First-principles data

Crystal, Space group, System, Functional, Result, expt.
Ba6PdAu2Ag, R3, -, GGA-PBEsol, lattice parameter a 7.983 Å; c-axis lattice parameter 21.58 Å, -
stannite ZnCu2GeTe4, -, -, r2SCAN meta-GGA, lattice parameter a 6.027 Å; c-axis lattice parameter 11.98 Å; density 5.919 g/cm³; mean nearest-neighbor separation 2.580 Å; average bond length from Te to its 4 closest atoms 2.605 Å, "a = 5.954 Å (reported as stannite, Cu/Zn disorder likely, X-ray diffraction), density = 6.067 g/cm³ (stannite, 300 K, X-ray)"
In2Cu2S3Te, C2, "Hg-on-Cu substitution (Hg_Cu), substituted fraction x = 1/8", r2SCAN meta-GGA, lattice parameter a 12.90 Å; b-axis length 5.765 Å; c-axis lattice parameter 5.736 Å; avg. dopant–NN distance (4 neighbors) 2.668 Å; atomic volume change ΔΩ/Ω_0 3.075 %, -
intermetallic Pt4AuZn3, Fmmm, -, r2SCAN meta-GGA, lattice parameter a 5.699 Å; b-axis length 5.701 Å; c-axis lattice parameter 14.60 Å; density 16.43 g/cm³; mean nearest-neighbor separation 2.680 Å; average bond length from Au to its 12 closest atoms 2.814 Å, -
CaY2ZrAs4, P2/m, "La substituting for Ca, 1 in 4", r2SCAN meta-GGA, lattice parameter a 7.028 Å; b-axis length 4.067 Å; c-axis lattice parameter 7.097 Å; avg. dopant–NN distance (6 neighbors) 2.943 Å; atomic volume change ΔΩ/Ω_0 1.024 %, -
Zn14MgSi13O42, R3, -, r2SCAN meta-GGA, lattice parameter a 12.65 Å; c-axis lattice parameter 13.72 Å, -
GaMo4GeC2, P-6m2, "Zn-on-Ge substitution (Zn_Ge), substituted fraction x = 1/4", r2SCAN meta-GGA, lattice parameter a 3.090 Å; c-axis lattice parameter 12.81 Å; avg. dopant–NN distance (6 neighbors) 2.740 Å; atomic volume change ΔΩ/Ω_0 -0.300 %, -
intermetallic Ti3Ru2Sn3, P-62m, -, r2SCAN meta-GGA, lattice parameter a 7.289 Å; c-axis lattice parameter 3.084 Å; density 8.213 g/cm³; mean nearest-neighbor separation 2.730 Å; shortest nearest-neighbor distance 2.706 Å, -
tantalum tungsten molybdenum nitride Ta2WMo5N8, P3m1, "vanadium-on-Mo substitution (site 4 of 5), 20% V doping", r2SCAN meta-GGA, lattice parameter a 2.844 Å; c-axis lattice parameter 22.85 Å; avg. dopant–NN distance (6 neighbors) 2.085 Å; atomic volume change ΔΩ/Ω_0 -1.751 %, -
intermetallic Sc3Ir2NiSn3, P31m, -, r2SCAN meta-GGA, lattice parameter a 7.494 Å; c-axis lattice parameter 3.354 Å, -
barium gallium aluminum sulfide BaGaAlS4, P4/nbm, -, r2SCAN meta-GGA, lattice parameter a 7.816 Å; c-axis lattice parameter 5.951 Å, -
magnesium yttrium telluride MgY2Te4, I41/amd, "P-on-Te substitution (P_Te), substituted fraction x = 1/16", GGA-PBEsol, lattice parameter a 8.669 Å; c-axis lattice parameter 12.43 Å; avg. dopant–NN distance (4 neighbors) 2.662 Å; atomic volume change ΔΩ/Ω_0 -2.187 %, -
pyrite-type SnO2, Pa-3, -, r2SCAN meta-GGA, lattice parameter a 5.109 Å, -
tetragonal TiBaO3, P4mm, "Sc-on-Ti substitution (Sc_Ti), substituted fraction x = 1/8", r2SCAN meta-GGA, lattice parameter a 4.000 Å; c-axis lattice parameter 4.106 Å; avg. dopant–NN distance (6 neighbors) 2.113 Å; atomic volume change ΔΩ/Ω_0 1.250 %, -
intermetallic CaCoGa4, Pmma, -, r2SCAN meta-GGA, lattice parameter a 7.648 Å; b-axis length 3.918 Å; c-axis lattice parameter 6.793 Å; density 6.166 g/cm³; mean nearest-neighbor separation 2.514 Å; shortest nearest-neighbor distance 2.279 Å, -
intermetallic Y5Zn2Bi, I4/mcm, -, r2SCAN meta-GGA, lattice parameter a 8.136 Å; c-axis lattice parameter 12.97 Å, -